Computed values

Sr3Ga2Al (P21/c) by r2SCAN meta-GGA -> partial DOS of Sr 4d states at EF per eV and Sr atom 0.50, partial DOS of Ga 4s states at EF per eV and Ga atom 0.038, partial DOS of Ga 4p states at EF per eV and Ga atom 0.37, partial DOS of Al 3p states at EF per eV and Al atom 0.40